First-principles data

orthorhombic As2GaIn2Sb (Imm2, #44), (010) face, t_film = 12.9 Å by WC → ionization energy 4.56 eV
S2W, neutral W(S) center in a sheet, calculated in a cell of 36 atoms by DFT-LDA (remark: doubtful) → ionization energy 4.86 eV
trigonal ordered In0.5Al0.5P0.5As0.5 (P3m1, #156), (11-20) face, t_film = 8.2 Å by WC → ionization energy 5.44 eV
trigonal Pb3SSeTe (P3m1, #156), (11-20) face, t_film = 8.7 Å by DFT (r2SCAN) → ionization energy 4.90 eV
antifluorite Li2O, (111) face, t_film = 16.0 Å by DFT (PBE) → ionization energy 3.94 eV
NaCl-type SrTe, (110) face, t_film = 11.9 Å by PBE0@PBE → ionization energy 4.92 eV
hexagonal AsBrCaCd (P-6m2, #187), (11-20) face, t_film = 7.2 Å by DFT (PBEsol) → ionization energy 4.46 eV
monoclinic Br4InRb (P21/c, #14), (010) face, t_film = 10.8 Å by DFT (PBEsol) → ionization energy 6.75 eV
tetragonal ordered Hf0.5Ti0.5O2 (I-4m2, #119), (100) face, t_film = 3.9 Å by HSE03 → ionization energy 8.12 eV
MgCd2Cl6 (P-31m), sheet, 1 layer by PBEsol+D3(BJ) → ionization energy 7.96 eV
KHgSb (P63/mmc), (11-20) surface, 9.6 Å film by hybrid DFT (HSE06) → ionization energy 4.32 eV
B1 FLi, (110) face, t_film = 4.3 Å by HSE06@PBE → ionization energy 8.64 eV; vs lab value: FLi (Fm-3m): ionisation energy 12.3 eV (approximate; called work function, vacuum level to valence band top)
rhombohedral CdS2Sn (R3m, #160), 2D sheet, 3-layer stack by rev-vdW-DF2 (remark: doubtful) → ionization energy 6.45 eV
monoclinic HfPtS4 (P2/m, #10), 2D sheet, 2-layer stack by DFT (PBEsol) (remark: doubtful: the cells may differ in a second way, such as a distortion that only some of them made, so their differences needn't come from the stated change) → ionization energy 6.17 eV
zinc-blende AlP, (110) face, t_film = 7.7 Å by DFT-LDA → ionization energy 5.83 eV
wurtzite GaP, (10-10) face, t_film = 6.7 Å by revPBE → ionization energy 5.33 eV; vs lab value: GaP (F-43m): ionisation energy 6.01 eV